Computed values

We ran r²SCAN+rVV10 on a surface Ti atom (bonded to H and 8 Si, and to C of the adsorbate; level with the adsorbate-free surface's top heavy atom) beside reacted Pt(MeCp)Me3 (split into C3H9Pt (on Si and Ti) and C6H7 (on Ti)) on bare TiSi₂ (001) substrate (C54 phase) (surface concentration Γ = 0.64 nm⁻²) (remark: the thin slab distorts; the surface is metastable, as it has a lower form; other products may be lower) and found that its d_Ti-H is 2.08 Å, its shortest Ti-Si bond distance is 2.57 Å, its maximum Ti–Si bond length is 2.98 Å and its length of the Ti-C bond to the adsorbed species is 2.25 Å.